With r2SCAN on r2SCAN+rVV10 geometries, we obtain for the reaction Si-N + HBr → Si-Br + H-N of one molecule with one Si-N bond in Si$_{52}$N$_{56}$H$_{16}$ supercell representing Si-rich amorphous SiN:H with 13 at% H (at one 1.73 Å bond picked as typical, with the attacked Si bonded to 1 H and 3 N, and the leaving N to 1 H and 2 Si at angles of 107° and 149° to the bond) (remark: the same calculation in r2SCAN+rVV10 missed its lab check on reaction energies; the glass is a bond-switching model; the molecule falls apart with no barrier; the attacked bond doesn't fully break) a reaction energy ΔE referenced to the isolated molecule and the bare glass, negative if favorable of 0.32 eV.
Calculations on interstitial Rh in monoclinic HfO$_{2}$ (charge +2, spin 1/2, about Ci symmetry, nucleus: O with 1 Rh at 2.01 Å and 3 Hf at 2.16 to 2.19 Å, 2.01 Å from the atom with the most spin, mean of 2 alike) with PBEsol on HSE06 geometries yield a Fermi contact hyperfine coupling a$_{iso}$ of ¹⁷O of -1.91 MHz, an axial component of the ¹⁷O hyperfine tensor, (A∥ − A$_{iso}$)/2 of -1.36 MHz, a ¹⁷O quadrupolar coupling constant C$_{Q}$ of -4.76 MHz and a spin density integrated over the atom's Voronoi cell of 0.005 electrons.
Calculations on Ru (Fm-3m) (under a constant hydrostatic pressure of 8 GPa, in shear on (111) along [11-2], other stresses relaxed, stress and strain counted from the hydrostatic state) with r2SCAN yield a strain enthalpy at 1.4% shear strain of 1.3 meV/atom, a strain enthalpy at 3.5% shear strain of 8.1 meV/atom and a strain enthalpy at 7% shear strain of 32.2 meV/atom.
Calculations on a short-circuited TiN(111)/ZrO$_{2}$(001)/TiN(111) capacitor with a polar Pca2_1 film and N-terminated electrodes (abrupt monodomain MFM stack, ferroelectric of 8 cation layers, rs-TiN strained to its lattice, P with respect to cubic fluorite) with r2SCAN+rVV10 (remark: not checked against measurements; an electrode reconstructed) yield an out-of-plane electric field in the film (negative when opposite to the polarization) of 9.1 MV/cm.
Calculations on Mg in place of one Si atom in the top plane of the Si/Ti-terminated TiSi(210) surface (axes b < c < a) with BEEF-vdW on rescaled rev-vdW-DF2 geometries (remark: the same calculation in rev-vdW-DF2 missed its lab check on pure metals) yield a substitution energy E$_{sub}$ (Mg on the Si site, elemental solid reference states) of 2.02 eV and a segregation energy relative to the equivalent site 5.0 Å below the surface (negative if this site is favored) of -0.65 eV.
Calculations on an O atom (bonded to 4 In; 3.66 Å from the defect) at interstitial H (charge -1; as a hydroxyl; nearest metals Ga at 2.5 Å, In at 2.7 Å, In at 2.8 Å, In at 3.0 Å and In at 3.1 Å) in amorphous In-Ga oxide (In:Ga = 2:1) with LAK on r2SCAN geometries (remark: such values missed their lab check; a learned potential made the glass; it may ionize in a larger cell; metals trap two of the electrons, and in HSE06 such forms are almost never as stable as charge +1; includes a lasting rearrangement of the glass) yield a nuclear quadrupole coupling constant C_Q of ¹⁷O of 1.65 MHz.
Calculations on the reaction HF(g) → HF(surface, split or whole) on fluorinated rutile GeO2(110), with 5.6 terminal F and 5.6 bridging F per nm², after adsorbing 1.9 HF per nm² (1.07 nm² cell) with rev-vdW-DF2//r2SCAN+rVV10 (remark: not checked against measurements; sensitive to the slab's thickness) yield an integral reaction energy at this coverage, averaged from zero coverage of -0.31 eV and a ΔE$_{r}$ averaged over the coverage interval starting at 0.9 nm⁻² and ending at this coverage of -0.36 eV.
With RPBE//rev-vdW-DF2, we obtain for the reaction NH3* → NH2* + H* on Al/Co-terminated CoAl(110) precovered with 3.3 I per nm² (0.91 nm² cell) a barrier height from the adsorbed reactant to the transition state of 1.04 eV, a reverse E$_{a}$ relative to isolated adsorbed products of 1.37 eV and a ΔE$_{TS}$ relative to the clean surface (gas-phase reference for both) of -0.08 eV.
With a collision-limit estimate on ωB97M-V//PBE0-D3(BJ), we obtain for the gas-phase reaction [LaMe3]2 → 2 LaMe3 (remark: not checked against measurements) a log10 of the upper limit to the high-pressure-limit rate constant (s⁻¹) at 200 °C of -5.4, a log10 of the upper limit to the high-pressure-limit rate constant (s⁻¹) at 300 °C of -1.1 and a log10 of the upper limit to the high-pressure-limit rate constant (s⁻¹) at 400 °C of 2.0.
With r2SCAN with a full core hole, we obtain for an O atom (neighbours Ga at 1.86 Å (which has 4 O), Ga at 1.87 Å (4 O), Ga at 1.88 Å (4 O)) in amorphous Ga-Zn oxide (Ga:Zn = 2:1) (defect-free, quenched sample 8, 1 eV broadening, energy scale calibrated to ZnO's measured peak) (remark: such values missed their lab check; a learned potential made the glass) an E$_{onset}$ (O K-edge, σ = 0.25 Mb) of 533.47 eV, a centroid energy of the O K-edge absorption spectrum between 528 and 548 eV of 538.87 eV, a position of the 1st of 3 absorption peaks at the O K edge of 535.8 eV, an energy of the 2nd of 3 maxima in the oxygen K-edge X-ray absorption spectrum of 537.9 eV and an E$_{peak}$ (O K-edge absorption, peak 3 of 3) of 542.4 eV.
Calculations on the reaction O-V(NMe2)3* + H2O + H2O → O-V(NMe2)2(OH)* + HNMe2 + H2O (co-reactant's ligand exchange; following O-H* + V(NMe2)4 → O-V(NMe2)3* + HNMe2; the grafted V is bonded to one O of the surface) on SiO$_{2}$(101) surface (α-cristobalite) bearing 4.9 OH/nm² as single silanols (periodic surface cell, 1.63 nm²) with ωB97M-V//r2SCAN+rVV10 (remark: r2SCAN+rVV10 missed its lab check on barriers; the reference surface isn't in its lowest form; the reference surface relaxed to a lower form) yield a transition-state energy relative to the adsorbed state of 0.38 eV, a transition-state energy relative to the separated reactants of -0.14 eV, a backward barrier from the adsorbed products of 1.00 eV and an overall activation energy, largest rise from any state to a later one, with desorption included of 1.03 eV.
With transition-state theory on RPBE//r2SCAN+rVV10, we obtain for the etch step (*Ge)2(*SiH)Ge• + HCl(g) → (*Ge)2(*SiH)GeCl + H(g) (the dangling bond taking Cl from HCl) on Si$_{0.5}$Ge$_{0.5}$(100)-(2×1):H (one H per dimer atom) (supercell cross-section 1.22 nm²) (remark: r2SCAN+rVV10 missed its lab check on barriers; one random arrangement of the alloy; semilocal DFT tends to lower or remove radicals' barriers) a log10 reaction rate (s⁻¹ per free site, from gas, 1 Torr, 25 °C) of -13.5, a log10 reaction rate (s⁻¹ per free site, from gas, 1 Torr, 250 °C) of -5.8 and a log10 reaction rate (s⁻¹ per free site, from gas, 1 Torr, 600 °C) of -1.5.
Calculations on an In atom (with a share of the trapped electrons; neighbours O at 2.17, 2.18, 2.18 and 2.24 Å; nearest metal Ga at 3.09 Å; 1.96 Å from the defect) at an O vacancy (charge 0; the missing O was bonded to 3 In and 1 Ga; nearest metals Ga at 1.5 Å, In at 2.0 Å, In at 2.4 Å, In at 2.5 Å and Ga at 3.5 Å) in amorphous indium-gallium oxide (1:1 In:Ga) with LAK ΔSCF on r2SCAN geometries (remark: not checked against measurements; a learned potential made the glass) yield an In 3d core-level binding energy shift relative to the In average in the defect-free film of -0.36 eV.
With LDA on r2SCAN+rVV10 geometries, we obtain for a free-standing (100) film of 6 cation layers cut from polar orthorhombic (Pca21) Hf0.5Zr0.5O2 (polar axis c, Hf and Zr in alternate planes, 1×2 cell, bare, doped with 1 Be for Hf and 1 O vacancy per 51 Å² cell, dopants in the middle layers) (remark: not checked against measurements; the doped film is only metastable; includes a rearrangement of a face) a doping energy per Be atom, wurtzite BeO source and m-HfO$_{2}$ sink of 3.091 eV per Be.
With LAK on r2SCAN geometries, we obtain for an O atom (bonded to 2 In and 1 Ga; 3.88 Å from the defect) at interstitial H (charge -1; as H on metal; nearest metals In at 1.8 Å, Ga at 1.9 Å, Ga at 2.6 Å, In at 2.7 Å and Ga at 3.2 Å) in amorphous indium-gallium oxide (1:2 In:Ga) (remark: such values missed their lab check; a learned potential made the glass; usually not the lowest form at this charge) a nuclear quadrupole coupling constant C_Q of ¹⁷O of 5.87 MHz.
With rev-vdW-DF2//r2SCAN+rVV10, we obtain for the etch step COF2(g) → COF (on 1 Ge) + F (on 1 Ge) (COF2 breaking its C-F bond) on buckled-dimer p(2×2) phase of the pristine Ge(100) surface (supercell cross-section 1.28 nm²) (remark: not checked against measurements; the path starts from an adduct; the saddle covers only a later part of the step) an intrinsic activation barrier (referenced to the adsorbed reactants) of 0.21 eV, a transition-state energy relative to the separated reactants of -0.23 eV and a ΔE‡_overall (maximum of E$_{j}$ − E$_{i}$ with state j after state i) of 0.21 eV.